Computed values

PBEsol predicts that FeIrB in Fdd2, #43 has a N(E) within ~0.4 eV of EF of 0.657 states/eV per atom, a spin polarization P close to the Fermi level of -32.04 % and a largest local magnetic moment (spin contribution) of 2.298 μB.
PBEsol+SOC predicts that ferric sulfide (Fe2S3) in R-3c, #167 has a N(E) within ~0.4 eV of EF of 0.725 states/eV per atom.
LDA gives A15 Zr3Au a N(E) within ~0.4 eV of EF of 1.064 states/eV per atom.
PBEsol predicts that a neutral tungsten vacancy (VW) in WMo2Ru5 in Fmm2, #42 (32-atom cell) has a N(E) within ~0.4 eV of EF of 0.943 states/eV per atom.
rMS-RPBEl gives MgPd3Au3 in P63/m, #176 a N(E) within ~0.4 eV of EF of 0.350 states/eV per atom.
HSE06 predicts that a titanium atom occupying a zirconium lattice site (Ti_Zr) (site 4 of 4) in Zr4VCN4 in Cm, #8 (1 in 12) has a N(E) within ~0.4 eV of EF of 0.279 states/eV per atom.
r2SCAN predicts that ordered Mg0.5Zn2.5Pd in C2/m, #12 (remark: doubtful) has a N(E) within ~0.4 eV of EF of 0.269 states/eV per atom.
HSEsol predicts that Ag7Al in P-1, #2 has a N(E) within ~0.4 eV of EF of 0.236 states/eV per atom.
MS-PBEl predicts that a neutral arsenic interstitial (As_i) in Sr5Si2As in I4/mcm, #140 (32-atom cell) has a N(E) within ~0.4 eV of EF of 0.249 states/eV per atom.
HSE06 predicts that a lead atom occupying an indium lattice site (PbIn) in TiCu9In2 in R-3m, #166 (1 in 8) has a N(E) within ~0.4 eV of EF of 0.381 states/eV per atom.
HSE06 gives PtCuAl in P-3m1, #164 a N(E) within ~0.4 eV of EF of 0.279 states/eV per atom.
LDA gives a neutral O interstitial in TiMo2SiC4 in P3m1 (32-atom cell) a N(E) within ~0.4 eV of EF of 0.296 states/eV per atom.